Computed values

Pd3CrS4 (P-43m) by r²SCAN => nearest neighbours (Cr–S) 2.18 Å, nearest neighbours (Pd–S) 2.35 Å
Fe4RhPd5 (C2/m) by r²SCAN => site moments (Rh) 0.96 μB
Ni2ZrGe (P63/mmc) by r²SCAN => bulk modulus 176 GPa
FrTl2F7 (Cmmm) by r²SCAN => mean Bader basin volume (Fr) 38.6 Å³, mean Bader basin volume (Tl) 14.4 Å³, mean Bader basin volume (F) 15.3 Å³
K4La3PrSe8 (R-3m) by r2SCAN+rVV10 shifted to the HSE06 gap => refractive index at long wavelengths 2.26, electronic permittivity 5.12, refractive index at 589 nm 2.41, birefringence at long wavelengths 0.133, birefringence at 589 nm 0.179, Abbe number 10
Mn3Fe(PO4)4 (Pm) by r2SCAN+U => elastic constant (C46) 2.2 GPa
MnZrTaO6 (P42nm) by r2SCAN+U => electrons per atom (filled shells, O 2p) 4.9, band centre from the valence band top (filled shells, O 2p) -3.41 eV
Zr2TiNiPd3As4 (Pm) by r²SCAN => quadrupole coupling size (Ni) 4.15 MHz, highest NQR line (Ni) 2.10 MHz